First-principles data

beta-Si3N4, oxygen–oxygen complex (O(i)–O(i)), net spin moment: 0 μB for charge 0, 1 μB for charge -1, metastable defect configuration for charge -1
functional: hybrid DFT (HSE06)
remark: a lower electronic state was found; such values missed their lab check
0 K emission peak width (FWHM) for capture of a CBM electron by the 0 charge state: 0.55 eV
PL band width W(0 K) for hole capture by the -1 state: 0.55 eV

F-43m CdTe containing 2.3×10²⁰ cm⁻³ of P_Te defects (1.56% of Te sites), non-SOC calculation, ordered array of charge-neutral dopants, undoped r2SCAN+rVV10 cell parameters
functional: TASK on r2SCAN geometries
remark: not checked against measurements
hole–dopant coupling strength (RMS matrix element × cell volume, Δk = 0.42 Å⁻¹, 0.12 eV from the VBM): 45 eV Å³

reaction of RhClI2 with HI to form RhI3 and HCl in the gas phase
functional: transition-state theory with Eckart tunneling on CCSD(T)//ωB97X-D3(BJ)
remark: the same calculation in ωB97M-V missed its lab check on rates; a ground state's spin is unsure; overstated, as the saddle lies below the reactants; its basis overbinds saddles with such heavy atoms, so the barrier is probably too low
common logarithm of the high-pressure limiting rate coefficient in cm³ molecule⁻¹ s⁻¹ at 100 °C: -9.7
common logarithm of the high-pressure limiting rate coefficient in cm³ molecule⁻¹ s⁻¹ at 200 °C: -9.8
common logarithm of the high-pressure limiting rate coefficient in cm³ molecule⁻¹ s⁻¹ at 300 °C: -10.2
common logarithm of the high-pressure limiting rate coefficient in cm³ molecule⁻¹ s⁻¹ at 400 °C: -10.6

tetragonal Al3 Hf1 in I4/mmm, freestanding [001]-oriented nanowire, 0.63 nm in diameter,, Al3Ti-type (D022), 16 atoms per axial period, composition Al12Hf4, 300 K, transport along the wire
functional: RPBE on rescaled r2SCAN geometries
remark: not checked against measurements; partly reconstructed from the ideal cut
ballistic conductance: 0.825 G₀
specific ballistic conductance G_b/A: 0.203 ×10¹⁵ S/m²
area-normalized ballistic conductance relative to bulk: 0.438
conductivity relative to bulk at the same constant relaxation time: 0.180
relative contribution of the majority spin channel to the total ballistic conductance: 36 %

MoF6 adsorbed on Si-terminated Mo3Si(110) precovered with 7.4 Cl per nm², supercell area of 1.35 nm²
functional: RPBE//rev-vdW-DF2
remark: the same calculation in rev-vdW-DF2 missed its lab check on clean surfaces; the layer rearranges into a higher form than its reference, and a lower one may exist
E_ads (negative if bound): 0.45 eV
E_ads − E_ads(clean surface), positive if weaker: 1.71 eV

gas-phase electron-impact dissociative ionization e + PH2(NiPr2) → PH(NiPr2)⁺ + H + 2e
functional: r2SCAN-D4//ωB97X-D3(BJ)
remark: not checked against measurements
thermodynamic energy threshold E_thr at 0 K: 9.36 eV

reaction Ni(EtCp)2(g) + 14 NH3(g) → Ni(s) + 14 HCN(g) + 23 H2(g)
functional: rev-vdW-DF2
remark: this method missed its lab check, putting depositions too far uphill
ZPE-uncorrected reaction energy (electronic energies only): 29.83 eV
reaction Gibbs energy at 200 °C with all gaseous species at partial pressures of 1 bar: 10.54 eV
reaction Gibbs energy at 300 °C with all gaseous species at partial pressures of 1 bar: 7.63 eV
reaction Gibbs energy at 400 °C with all gaseous species at partial pressures of 1 bar: 4.66 eV

zinc-blende GaAs in F-43m, Os on Ga's site, charge 0, spin 1/2, about C3v symmetry, nucleus: Ga with 4 As at 2.45 to 2.46 Å, 4.09 Å from the atom with the most spin, mean of 3 alike
functional: hybrid DFT (HSE06)
remark: sensitive to the k-mesh; the isotropic part lacks core polarization
A_iso(⁶⁹Ga): 224 MHz
dipolar hyperfine coupling T(⁶⁹Ga) (A∥ = A_iso + 2T): 8.18 MHz

amorphous oxide of In and Ga in the atomic ratio 2:1, O atom (bonded to 1 In and 2 Ga; 3.83 Å from the defect) at an O vacancy (charge +2; the missing O was bonded to 3 In; nearest metals In at 1.8 Å, In at 2.1 Å, In at 2.5 Å, In at 3.3 Å and Ga at 3.3 Å)
functional: LAK on r2SCAN geometries
remark: such values missed their lab check; a learned potential made the glass; includes a lasting rearrangement of the glass
¹⁷O quadrupolar coupling constant C_Q: 2.84 MHz

gaseous BCl, name: boron monochloride
functional: binary-encounter-Bethe (BEB) theory on Hartree-Fock orbitals with an ωB97M-V threshold
remark: this method missed its lab check
peak total electron-impact ionisation cross-section: 5.01 Å²

monoclinic ZrO2 in P2_1/c, nitrogen–aluminum complex (NO–AlZr), charge +1, spin 1/2, on the O site with 3 Zr at a mean 2.09 Å, about C1 symmetry, nucleus: Al with 4 O at 1.79 to 2.08 Å and 1 N at 1.93 Å, part of the defect, 1.93 Å from the atom with the most spin
functional: DD-PBE0 on HSE06 geometries
remark: this charge is never the stable one; the isotropic part lacks core polarization
a_iso(²⁷Al): -27.8 MHz
b(²⁷Al) = (A_∥ − A_iso)/2: 0.76 MHz

bixbyite In2O3, barium-on-indium substitution (BaIn), S6 site of the In sublattice, net charge -1, 1x10^20 defects per cm^3, ignoring scattering by free electrons and holes
functional: r2SCAN + T-matrix and Boltzmann transport
remark: this method missed its lab check on dopants that give free carriers
LTC at 300 K with the defect modelled solely by its mass difference ΔM: 13.3 W/mK

bare buckled-dimer Si(100), p(2×2) cell, following iodine adsorption to 3.4 × 10¹⁴ cm⁻², reaction 1/2 I2(g) → I(surface), 1.18 nm² supercell
functional: rev-vdW-DF2//r2SCAN+rVV10
remark: r2SCAN+rVV10 missed its lab check on metals
coverage-averaged reaction energy, 0 → this coverage: -1.87 eV
average reaction energy from 1.7 per nm² to this coverage: -1.87 eV

CCHC adsorbed on Rh(111) already carrying 6.0 N adatoms per square nanometre, supercell area of 1.01 nm²
functional: rev-vdW-DF2
remark: the layer has a lower arrangement that the search missed
net Bader charge of the adsorbate: -0.49 e
work function shift upon adsorption: -0.39 eV
highest harmonic wavenumber of the adsorbate: 3055 cm⁻¹

β-Ga2O3 in C2/m, S on O's site next to a vacancy of O, charge +1, spin 1/2, on the O site with 3 Ga at a mean 1.91 Å and the O site with 3 Ga at a mean 1.91 Å, about C1 symmetry, nucleus: Ga with 5 O at 1.93 to 2.09 Å and 1 S at 2.37 Å, 4.5 Å from the atom with the most spin
functional: hybrid DFT (HSE06)
remark: this charge is never the stable one
⁶⁹Ga quadrupole coupling constant: 6.71 MHz
η: 0.77
spin density integrated over the atom's Voronoi cell: 0.017 electrons
s contribution to the site's PAW-sphere spin magnetisation: 0.006 electrons
p-orbital spin population in the atom's PAW sphere: 0.005 electrons
integrated d spin density inside the atomic PAW sphere: 0.002 electrons

gas-phase protolysis PtH(CH3)2Cp + H2 → PtH2(CH3)Cp + CH4
functional: ωB97X-D3(BJ)
S(products) − S(reactants) at 298 K and 1 bar: 14.1 J/(mol K)
ΔZPVE from reactants to products: 15.6 kJ mol⁻¹

amorphous Ga-Zn oxide (Ga:Zn = 5:1), O atom (neighbours Ga at 1.82 Å (which has 4 O), Ga at 1.84 Å (4 O), Zn at 2.00 Å (4 O)), defect-free, quenched sample 7, 1 eV broadening, energy scale calibrated to ZnO's measured peak
functional: r2SCAN with half a core hole
remark: such values missed their lab check; a learned potential made the glass
O K-edge absorption onset at a cross section of 0.25 Mb: 532.94 eV
O K-edge XAS intensity-weighted average energy (IWAE, 528–548 eV): 539.12 eV
energy of the 1st of 2 peaks in the oxygen K-edge X-ray absorption spectrum: 536.1 eV
absorption peak position E_peak at the O K edge (peak 2 of 2): 539.1 eV

P42/nmc Hf0.5Zr0.5O2 containing 3.12 cation% Al, 3.12 cation% Gd and compensating vacancies on 1.56% of O sites, fully relaxed, single Hf15Zr15AlGdO63 SQS
functional: r2SCAN+rVV10
effective CN of Al: 4.0
mean bond length at Al sites: 1.811 angstrom
effective CN of Hf: 6.4
mean bond length at Hf sites: 2.127 angstrom
effective CN of Zr: 6.6
mean bond length at Zr sites: 2.145 angstrom

OH-saturated 4H-SiC(0001), each outermost Si carrying one OH, ordered monolayer of the silanetriol C6H7F9O3Si (O-H* + R-Si(OH)3 → O-Si(OH)2R* + H2O, R = 1H,1H,2H,2H-perfluorohexyl), 3.49 molecules per square nanometre, with 2 in the computational cell
functional: rev-vdW-DF2
remark: this kind of calculation missed its lab check; on the hexagonally stacked one of this polytype's two terraces; such changes were mostly too negative; the silanes aren't cross-linked; the uncoated slab has two close forms, which differ in work function
Φ_coated − Φ_uncoated (step in E_vac at zero band bending): 1.38 eV

Al2O3/As-terminated In0.5Ga0.5As(001), As atom (bonded to 1 Ga at 2.42 Å, 1 Al at 2.47 Å and 1 In at 2.66 Å; 5.5 Å from the defect's centre; 1.0 Å into the In0.5Ga0.5As from the interface) at a regular As-As bond with added 2 H (charge 0; 1.2 Å into the In0.5Ga0.5As from the interface) in a stack
functional: r2SCAN ΔSCF on HSE06 geometries
remark: atoms' shifts narrowly missed their lab check; one small model of the interface; the alloy is an ordered stand-in; atoms move off their sites
As 3d core-level shift relative to the same atom in the defect-free structure: 0.24 eV

(0001)-oriented wurtzite Al0.86B0.14N between short-circuited niobium-terminated NbN(111) electrodes, N = 8 cation planes, ordered alloy, minority cation in zigzag chains, rock-salt NbN strained to the film, single domain, planes counted from the interface the polarization is directed away from
functional: r2SCAN+rVV10
remark: not checked against measurements; an electrode reconstructed; an interface reacted
cation–anion polar displacement along the film normal in cation plane 1: 0.63 angstrom
cation–anion polar displacement along the film normal in cation plane 2: 0.56 angstrom
cation–anion polar displacement along the film normal in cation plane 3: 0.56 angstrom
cation–anion polar displacement along the film normal in cation plane 4: 0.56 angstrom
cation–anion polar displacement along the film normal in cation plane 5: 0.57 angstrom
cation–anion polar displacement along the film normal in cation plane 6: 0.57 angstrom

wurtzite AlN in P63mc, Zr on Al's site next to a vacancy of Al, charge -2, atom: N with 2 Al at 1.80 Å and 1 Zr at 1.93 Å, 1.9 Å from the defect
functional: DFT (r2SCAN)
net Bader charge on N in the ground state: -2.02 e
change in N Bader charge relative to the perfect crystal: 0.38 e

rock-salt AlN co-doped with 6.25 at.% Mg and 2.08 at.% W (cation basis), fully relaxed, single Al44Mg3WN48 SQS
functional: r2SCAN+rVV10
remark: the same calculation in HSE06 missed its lab check
calculated electronic band gap (counting any defect levels): 1.59 eV

an O vacancy with 2 N in place of 2 O beside it near the interface of amorphous HfO2 on monolayer MoS2, 1.1 Å into the amorphous HfO2 from interface 1
functional: HSE06+D3(BJ)
remark: one site in one model; involves a charge at which two N have bonded as N2 or its anion; the defect moves or rebonds away from this site
total spin magnetisation in charge state +3: 1 Bohr magnetons
largest Hirshfeld atomic magnetic moment, on N, in charge state +3: 0.39 Bohr magnetons